Calculated properties

With r2SCAN+rVV10, we obtain for the etch step *OH + *OH → *O + H2O(g) (H2O forming from OH and a neighbouring OH; once the site has reacted with 2 HF) on clean monoclinic HfO2(-111) surface (cell area 1.31 nm²) (remark: the reference surface relaxed to a lower form; the saddle covers only a later part of the step) a TS Bader partial charge on the reacting H atom of 0.65 e.